compound  space group  system  functional  result
Ge5Si7  Pmm2  P substituting for Si (site 3 of 7), 1 in 28  HSE06  calculated largest energy gap near the Fermi level 0.873 eV; calculated occupied-unoccupied gap 0.000 eV
Sc5Si2Sb  Fmmm, No. 69  point defect V(Sc)[0] (4-fold site), 32-atom cell  MS-B86bl  density of electronic states g(E) within roughly 0.4 eV on either side of the Fermi level 1.028 states/eV per atom
ordered Ta3W0.5Mo0.5  I4/mmm, No. 139  (100) facet, 9.1 Å film  r2SCAN+SOC  vacuum work function 4.8 eV
ZrNb2CN2  P-3m1, No. 164  point defect Pb(Zr), 1 in 4  mBEEF  density of electronic states g(E) within roughly 0.4 eV on either side of the Fermi level 0.339 states/eV per atom